Calculated properties

Formula	Functional	Work of separation [J/m²]	Shortest distance across [Å]	Interface dipole [eV]
tetragonal yttrium phosphate (100) grown on zircon-type zirconium silicate (100)	r2SCAN+rVV10	2.15	2.22	-0.161
tetragonal magnesium fluoride (110) grown on orthorhombic barium zinc oxysulfide (110)	r2SCAN+rVV10	1.27	2.03	1.07